Calculations on the gas-phase dissociative ionization e⁻ + CuCp(NCMe) → CuCp + MeCN⁺ + 2 e⁻ (NCMe: acetonitrile) with PBE0-D3(BJ)//ωB97X-D3(BJ) (remark: not checked against measurements) yield a minimum energy thermochemically required for the reaction at 0 K of 13.36 eV. With ωB97M-V//ωB97X-D3(BJ), we obtain for the electron-induced dipolar dissociation of gaseous RuF(CO)3 into F⁻ and Ru(CO)3⁺ (remark: not checked against measurements) a minimum energy thermochemically required for the reaction at 0 K of 8.20 eV.